{"compound": "triclinic C16H4F6P2O2", "space_group": "P-1", "method": "r2SCAN+D3(BJ)", "formation energy [eV per atom]": -0.4}
{"compound": "hexagonal Co2InY", "space_group": "P63/mmc", "method": "DFT (PBEsol)", "magnetic moment [μB per atom]": 0.4}
{"compound": "trigonal Ga2LaMgNi2", "space_group": "P-3m1", "system": "+2.4% (0001) biaxial strain", "method": "vdW-DF3-opt2", "density of states within about 0.2 eV of the Fermi level [states/eV per atom]": 0.663, "mean in-plane stress, positive in tension [GPa]": 4.349}
{"compound": "tetragonal InNiPdSn", "space_group": "P4mm", "system": "uniaxial [001] strain of -3.6%, laterally clamped", "method": "vdW-DF2", "density of states within about 0.2 eV of the Fermi level [states/eV per atom]": 0.445, "mean Fermi velocity [10⁵ m/s]": 6.405}